Calculated properties

- CIn₆N₂ in C2/m: MACE-MPA-0 (machine-learned potential) shear modulus (VRH average) 20.62 GPa, aggregate Young's modulus Y (VRH) 56.43 GPa, polycrystalline Poisson's ratio ν (Hill average) 0.368, longitudinal sound speed in the polycrystalline material 3.647 km/s, speed of sound (shear waves, polycrystal) 1.664 km/s, Debye characteristic temperature from elastic data 212.8 K
- F₃Kr in P2₁/c: PET-MAD-S 1.6+D3(BJ) (machine-learned potential) shear modulus (VRH average) 6.61 GPa, aggregate Young's modulus Y (VRH) 16.47 GPa, polycrystalline Poisson's ratio ν (Hill average) 0.246
- Mg2Y2O5 in P63/mmc: MACE-MPA-0 (machine-learned potential) shear modulus (VRH average) 50.33 GPa, aggregate Young's modulus Y (VRH) 132.1 GPa, single-crystal elastic constant C11 212.3 GPa, single-crystal elastic constant C12 129.2 GPa, single-crystal elastic constant C13 58.44 GPa, single-crystal elastic constant C33 167.3 GPa
- CoCuIrTi in F4̄3m, on the lattice of TiIrCoAl: MACE-MPA-0 (machine-learned potential) shear modulus (VRH average) 39.25 GPa, aggregate Young's modulus Y (VRH) 109.2 GPa, single-crystal elastic constant C11 179.3 GPa, single-crystal elastic constant C12 159.4 GPa, single-crystal elastic constant C44 88.69 GPa, polycrystalline Poisson's ratio ν (Hill average) 0.390